First-principles data

A Hf vacancy defect (VHf) in monoclinic hafnium oxide (net spin 0 μB at charge -2 and 1 μB at charge -3, in a metastable form at charge -3) was studied in DD-r2SCAN (remark: one charge is never the lowest (negative U); a lower electronic state was found; the carrier changes its orbital on the way; one vibration describes it poorly; from an extrapolated curve; such barriers missed their lab check, and real ones can be far lower), where its Eb,n (classical, CC diagram, q = -2 before capture) equals 0.06 eV.